Simulation summary

2H-WS2 (P63/mmc), N on S's site next to N on S's site, 2H polytype, at the measured lattice, charge 0, Cs symmetry, local vibrational mode: the 3rd highest of 8, shared by the defect's N and N by HSE06 -> ω_harm 620 1/cm
HfO2 (Pca21), N on O's site next to Si on Hf's site, charge -1, at a 4-fold site of O, C1 symmetry, local vibrational mode: the 3rd highest of 3 by PBEsol at r2SCAN's lattice (remark: its lab check passed, but had no case like this; the structure may be metastable in r2SCAN; may lie within the host's longitudinal optical band) -> ω_harm 770 1/cm